Computed values

DD-r2SCAN predicts that Al on Zr's site next to W on Hf's site in HfZrO4 (Pc) (an ordered alloy, in its lowest form at each charge) (remark: the supercell may bias an open shell's anisotropy; not checked against measurements) has a biaxial strain coefficient of the formation energy, (001) plane, tensile strain positive, charge state q = 0 of 195 meV/% and a slope of defect formation energy vs. axial tensile strain, uniaxial stress in the [100] direction, q = 0 of 44 meV/%.
r2SCAN+rVV10 predicts that a single Pt atom adsorbed on the Rh(111) surface at a biaxial tensile strain of 1.5% (remark: not checked against measurements; the slab's magnetism may be an artefact) has a hopping barrier along the easiest diffusion direction of 0.192 eV.
r2SCAN-D4/SMD//B3LYP-D4 gives the aqueous InF2(H2O)-OIn(OH)2(H2O) + OH⁻ reaction (In–O cleavage, In2O3 cluster model) (hydrolysis reaction, 3 additional explicit waters, etchant concentration 1 mol/L) (remark: this method missed its lab check; the metal has fewer neighbors than in many solids, so may react far more easily than its film; the metal may hold too few waters; ωB97M-V's barriers on metals are below measured ones; forms with a further bridge, which can be much lower, were left out) a Δ‡G at 25 °C (greatest increase from the reactants or any preceding local minimum) of 29.2 kJ/mol and a log10 k (Eyring, per bond, k in s⁻¹, 25 °C, 1 M etchant) of 7.7.
PBEsol with a finer k-mesh on r2SCAN+rVV10 geometries gives a shorted capacitor of polar (Pca21) ZrO2 (001) between W(110) electrodes (8 cation planes thick, bcc W strained to fit the film, abrupt single-domain model, polarization counted from cubic fluorite, with 1/2 O added for each outermost cation at its top interface, at the bottom electrode) (remark: the same calculation in r2SCAN+rVV10 missed its lab check; includes any change in the interface's bonding) a change in electron barrier height on polarisation reversal (pointing away from the electrode minus towards it) of -0.36 eV.
HSE06 gives a Ga vacancy near the SiO2/GaN interface, polar faces (in GaN, 3.3 Å from interface 1 (GaN (0001), Ga face, against SiO2), 4 N neighbours) (remark: one site in one model; the defect moves or rebonds away from this site; this method missed its lab check) a (+3/+2) charge transition level above the VBM of GaN of 0.79 eV, a trap level (+3/+2) below E_C of GaN of 2.42 eV, an E_t − E_v (+3/+2), a-SiO2 of 1.82 eV, a (+3/+2) charge transition level below the CBM of amorphous SiO2 of 5.66 eV, a (+2/0) charge transition level above the VBM of GaN of 0.82 eV and a trap level (+2/0) below E_C of GaN of 2.39 eV.
r2SCAN on r2SCAN+rVV10 geometries gives 2H-WS2 (P63/mmc) substitutionally doped with chlorine to 7.7×10²⁰ cm⁻³ (2.08% of the sulfur sites) (bulk layered host, neutral dopants in periodic supercell geometry, lattice held at undoped r2SCAN+rVV10 values, site sym. 3m, w/o SOC) (remark: the same calculation in HSE06 missed its lab check; another form is close in energy, and other methods may prefer it) an optical effective mass for the same electron doping modeled by a rigid Fermi-level shift in the undoped host of 0.622 m_e and a bare plasma energy for the same number of electrons in the rigid bands of the undoped host of 1.30 eV.
r2SCAN+rVV10 predicts that the band of the Si-O stretch of OH bonded to Hf and Si (one mode per cell) at the reacting site before the step O-HfCl2(OH)* + H2O → O-HfCl(OH)2* + HCl (earlier: HfCl4 binds at O-H and loses Cl as HCl, then H2O replaces the grafted group's Cl with OH, releasing HCl) on hydroxylated (101) face of α-cristobalite SiO2 with 4.9 OH nm⁻² present as single silanols (supercell cross-section 1.6 nm²) (remark: not checked against measurements) has a per-cell infrared absorption intensity for light polarized normal to the surface of 48 km/mol.
r2SCAN+rVV10 predicts that the band of the symmetric C-H stretch of CH3 bonded to N (2 modes per cell) at the reacting site after the step SiMe3(NMe2) → SiMe3* + NMe2* on clean Ag(111) surface (supercell cross-section 1.2 nm²) (remark: such values missed their lab check in r2SCAN+rVV10; the product may have lower forms) has an intensity-weighted band center in the harmonic approximation of 2902 cm^-1, a Morse estimate of the anharmonic vibrational wave number of 2761 cm^-1 and a harmonic frequency with H replaced by D of 2080 cm^-1.
rev-vdW-DF2 gives Zr in place of one Co atom 3.8 Å below the Co/Si-terminated CoSi2(110) surface (Zr relaxes off the site) (remark: this method missed its lab check on pure metals) an E_f(Zr_Co) vs. solid Zr and FM bulk Co of 2.15 eV.
optB88-vdW//rev-vdW-DF2 gives the reaction SiCl2I* → SiClI* + Cl* on Si-terminated Mo5Si3(110) (remark: the same calculation in rev-vdW-DF2 missed its lab check; further bonds break past the saddle) a transition-state energy relative to the adsorbed reactant of 0.15 eV.
rev-vdW-DF2 gives the reaction Cu(iPr-amd)* → Cu* + iPr-amd* on Al-terminated θ-CuAl2(001) precovered with 16.4 H per nm² (1.83 nm² cell, iPr-amd: N,N'-diisopropylacetamidinate) (remark: this method missed its lab check on clean surfaces' barriers; the surface itself rearranges; the layer rearranges into a higher form than its reference, and a lower one may exist; may include a further rebuilding of the surface; the barrier may be far too high, as the top wasn't joined to the reactant; any barrier to entering the layer is left out; no saddle, as the path falls straight to the products) a peak energy of the proposed reaction pathway with respect to the gaseous reactant of -2.67 eV.
r2SCAN ΔSCF on r2SCAN+rVV10 geometries predicts that an S atom (in OS; bonded to O, and to Ti of the surface) of reacted SOCl2 (split into OS (on Ti) and 2 × Cl (on Ti)) on TiN(100) (clean surface) (surface coverage 0.86 nm⁻²) (remark: not checked against measurements; other products may be lower) has a work-function-corrected S 2p3/2 binding-energy shift (φ of the adsorbate-free surface added) relative to S coordinated by O and 2 Cl in the free SOCl2 molecule of -9.78 eV, an initial-state part of the S 2p3/2 shift (relative to S bonded to O and 2 Cl in gaseous SOCl2, after adding the adsorbate-free surface's work function) of -6.29 eV and a final-state (screening) part of the S 2p3/2 shift (relative to S bonded to O and 2 Cl in gaseous SOCl2, after adding the adsorbate-free surface's work function) of -3.49 eV.
r2SCAN with HSE06 band edges predicts that Bi on Al's site in Al8SbAs7 (F-43m) (an ordered alloy, on the 16e site with 4 As neighbours at a mean 2.48 Å, in the growth that favours it most, with chemical potentials relative to the elements of 0 eV for Bi and -0.51 eV for Al) (remark: not checked against measurements) has a defect formation energy at the valence band maximum (q = +2) of 1.05 eV, a defect formation energy at the valence band maximum (q = +1) of 1.19 eV, a defect formation energy at the valence band maximum (q = 0) of 1.92 eV, a defect formation energy at the valence band maximum (q = -2) of 6.01 eV and a formation energy with the Fermi level at midgap of 1.92 eV.
DD-PBE0 on HSE06 geometries gives a substitutional Cd impurity at the Al site (Cd_Al) in corundum (aluminum oxide) (charge +1, spin 1, about C3 symmetry, nucleus: Al with 6 O at 1.84 to 2.01 Å, 2.01 Å from the atom with the most spin) (remark: the isotropic part lacks core polarization) an isotropic hyperfine parameter a for ²⁷Al of -6.53 MHz and a ²⁷Al dipolar hyperfine coupling b (A_∥ = a_iso + 2b) of 0.16 MHz.
rev-vdW-DF2 predicts that a parallel bilayer of Bi2SeTe2 in AbCaB BcAbC stacking (stacking notation starts at the bottom, capitals mark anions) (remark: not checked against measurements; sensitive to the choice of valence shells) has an energy relative to AbCaB CaBcA stacking of 140.57 meV per unit cell and a van der Waals gap (distance between facing atomic planes) of 3.877 Å.
r2SCAN molecular dynamics predicts that the recoil ejection of O from the surface of hydroxylated monoclinic HfO2(-111) with 2.3 singly coordinated and 2.3 bridging OH groups per nm² (10.97 eV O recoil perpendicular to and away from the surface, site 1.75 Å below the outermost atom, 3 O–Hf surface bonds, cell area 1.31 nm², 0 K, one run) has a maximum restoring force F_max on O of 5.55 eV/Å, an O height change z − z_0 at the peak restoring force of 1.07 Å, a polar emission angle as the O comes clear of the surface of 12 degrees, a parallel kinetic energy E_∥ of O on clearing the surface of 0.05 eV, a substrate kinetic energy as the oxygen atom escapes from the surface of 0.38 eV and a largest slab-atom displacement at the moment the ejected O comes clear of 0.21 Å.
harmonic transition-state theory on optB88-vdW//rev-vdW-DF2 predicts that AlHCl* → AlCl* + H* on Al/Ru-terminated RuAl(110) (remark: the same calculation in rev-vdW-DF2 missed its lab check on barriers) has a 200 °C forward rate constant, log10(k/s⁻¹) of 12.1, a 300 °C forward rate constant, log10(k/s⁻¹) of 12.3 and a 400 °C forward rate constant, log10(k/s⁻¹) of 12.5.
r2SCAN with HSE06 band edges predicts that Ce on Ti's site in tetragonal BaTiO3 (P4mm) (in the growth that favours it most, with chemical potentials relative to the elements of -4.51 eV for Ce and -4.41 eV for Ti) (remark: the perfect host is probably unstable at 0 K; not checked against measurements) has a defect formation energy at the valence band maximum (q = 0) of 0.73 eV and a formation energy with the Fermi level at midgap of 0.73 eV.
PBEsol ΔSCF on r2SCAN geometries gives the Li-N pair (Li_Ga–N_O) in monoclinic gallium(III) oxide (charge +3, on the O site with 3 Ga at 1.84 to 1.94 Å and the Ga site with 4 O at 1.84 to 1.87 Å, atom: Li with 4 O at 1.73 to 1.96 Å, 2 Ga at 2.35 to 2.57 Å and 1 N at 2.36 Å, part of the defect) (remark: such values missed their lab check, which had only other elements) a Li 1s binding energy minus that of lithium substituting for gallium in charge state -2 of 2.39 eV.
DD-PBE0 on HSE06 geometries gives the Mg-Mo pair (Mg_In–Mo_In) in bixbyite indium(III) oxide (Ia-3) (charge +1, spin 1/2, on the In site with 6 O at a mean 2.18 Å and the In site with 6 O at a mean 2.19 Å, about C1 symmetry, nucleus: Mo with 6 O at 1.81 to 2.20 Å, part of the defect and with the most spin) (remark: transition-metal guests' couplings missed their lab check; the orbital term is left out, and may be large) a ⁹⁵Mo Fermi contact coupling of 91.8 MHz and an anisotropic ⁹⁵Mo hyperfine constant b (A∥ = a + 2b) of 34.8 MHz.
PBEsol in Quantum ESPRESSO on r2SCAN+rVV10 geometries gives a short-circuited metal-ferroelectric-metal stack of orthorhombic Pca2_1 HfO2(001) with LaO-terminated LaNiO3(001) on both sides (t = 8 cation planes, cubic perovskite LaNiO3 electrode adopting the film lattice, abrupt interfaces, monodomain, P counted from cubic fluorite) (remark: the same calculation in HSE06 missed its lab check; the electrode is strained by up to 6.6%; an electrode reconstructed) a φ_Bn at the interface where P points from the electrode into the film of 3.03 eV, an electron barrier Φ_e at the interface with positive bound polarization charge of 2.72 eV, an E_F − E_V at the interface that the polarisation points away from of 1.34 eV and a hole injection barrier at the electrode to which the polarization points of 1.65 eV.
rev-vdW-DF2 predicts that the CH2CCH* + O* → CHCCH* + OH* step on the (100) surface of Ir (remark: not checked against measurements) has a reaction energy for separately adsorbed reactants and products of 0.31 eV.
r2SCAN gives Ru Σ7 (0001) twist GB (hcp) with Ag (solute swapped for a Ru atom 1.1 Å from the plane of the boundary, one per 1.33 nm² of boundary area) (remark: this method missed its lab check) a solute segregation energy, referenced to a substitutional site in bulk Ru (negative values favour segregation) of -0.63 eV.
rev-vdW-DF2 predicts that SiClI* → SiCl* + I* on the Ni/Si-terminated NiSi(010) surface (lattice parameters b < a < c) has a r(Si···I) of the scissile bond in the transition structure of 2.97 Å, a magnitude of the imaginary vibrational wavenumber at the saddle point, slab kept rigid of 153 cm^-1, a net Bader charge of the adsorbate at the transition state of -0.29 e and a zero-point energy contribution to the forward activation barrier of -0.02 eV.
r2SCAN gives cleavage on the (100) plane of VAl3 (I4/mmm) (D022 structure, cut between atomic planes 1.87 Å apart, with V and Al outermost on both sides) a number of broken bonds per unit area of 51.9 per nm² and a longitudinal stiffness coefficient C_nnnn along the plane normal n of 247 GPa.
r2SCAN gives dissolved Hf in tetragonal Ti2N (dititanium nitride) (P4_2/mnm) (rich limits from the elemental reference phases or the onset of spontaneous vacancy formation, neglecting secondary compound phases) (remark: this method missed its lab check) an equilibrium activation energy Q for diffusion via Ti vacancies in the Ti-rich limit, measured from its lowest-energy site of 6.14 eV and an activation energy for Ti-vacancy-mediated diffusion at equilibrium under N-rich conditions, referenced to the most stable site of 3.94 eV.
harmonic transition-state theory on RPBE//rev-vdW-DF2 gives the reaction Al(N(CH3)2)2(Cp)* → Al(N(CH3)2)2* + (Cp)* on Al-terminated NiAl(100) a log₁₀(k_−1/s⁻¹), reverse step, per site with θ = 1 for each reacting adsorbate, T = 300 °C of 2.2 and a log10 of the reactive sticking probability at 300 °C of 0.0.
HSE06 predicts that the Zn-H pair (Zn_Al–H_i) in AlN (aluminum nitride) (charge +1, spin 1/2, about Cs symmetry, nucleus: Al with 4 N at 1.86 to 1.94 Å, 1.94 Å from the atom with the most spin) (remark: the isotropic part lacks core polarization) has an isotropic hyperfine parameter a for ²⁷Al of -21.0 MHz and a ²⁷Al dipolar hyperfine coupling b (A_∥ = a_iso + 2b) of 1.22 MHz.
r2SCAN predicts that Pd on B's site in cubic BAs (F-43m) (remark: the spin is unsure) has an unpaired electron number in the q = +1 state of 0.0, an unpaired electron number in the q = 0 state of 1, an unpaired electron number in the q = -1 state of 0.0 and a local magnetic moment on the Pd atom in charge state 0, within its PAW sphere of 0.27 μB.
r2SCAN with half a core hole gives the mean spectrum of 8 random O atoms in amorphous In-Zn-O with In:Zn = 5:1 (pristine, quenched model 2, 1 eV broadening, energies calibrated against the measured ZnO peak) (remark: not checked against measurements; a learned potential made the glass) an O K-edge absorption intensity at the top of peak 1 of 2 (as a cross section) of 1.00 Mb and a X-ray absorption cross-section σ at the 2nd of 2 O K-edge peaks of 0.77 Mb.
ωB97X-D3(BJ) gives the gas-phase protolysis SiH(N(CH3)2)3 + HBr → SiBr(N(CH3)2)3 + H2 a d(Si–Br) of the new bond in the first product of 2.26 Å, a MBO of the newly formed Si–Br bond in product 1 of 1.04, a first product's Hirshfeld charge on silicon of 0.43 e, a new H-H bond length (product 2) of 0.76 Å and a Mayer bond index for the second product's new H-H bond of 1.00.
HSE06 predicts that a regular Si-Si bond with added H and F near the interface of SiO2 on Si(001) (model 3) (Si side of interface 1, d = 1.6 Å) (remark: one site in one model; the defect moves or rebonds away from this site; its depth differs with its charge; this method missed its lab check) has an isotropic part of the 29Si hyperfine tensor at the atom with the largest spin, charge state +1 of -250.4 MHz.